DFT results

## h-BN in P6<sub>3</sub>/mmc, #194, Be<sub>B</sub>–V<sub>N</sub> pair, at the measured lattice, charge +2
r2SCAN meta-GGA results
remark: such values missed their lab check, which had only other elements
initial-state chemical shift of the boron 1s binding energy for one atom 1.6 Å from the centre of the defect, referenced to the perfect lattice: 3.66 eV
initial-state chemical shift of the boron 1s binding energy for one atom 2.3 Å from the centre of the defect, referenced to the perfect lattice: 1.27 eV
initial-state chemical shift of the boron 1s binding energy for one atom 2.6 Å from the centre of the defect, referenced to the perfect lattice: 3.78 eV
initial-state B 1s core-level binding-energy shift relative to the perfect crystal (single atom 3.0 Å from the defect center, lower value of the 2 inequivalent sites at that distance): 2.36 eV
initial-state chemical shift of the boron 1s binding energy, referenced to the perfect lattice, for the atom with the higher value of 2 distinct kinds lying 3.0 Å from the centre of the defect: 2.50 eV
initial-state chemical shift of the boron 1s binding energy for one atom 3.2 Å from the centre of the defect, referenced to the perfect lattice: 1.62 eV